First-principles data

Crystal & Symmetry & Case & Theory & Distance from the Mo atom to its nearest neighbour, Te (charge 0) [Å] & Displacement of the Mo atom from the lattice site (charge 0) [Å] \\
\hline
BiSbTe3 & No. 10 & Mo incorporated on the Bi sublattice, alloy with ordered site occupancies & DD-RSH-CAM & 2.83 & 0.28 \\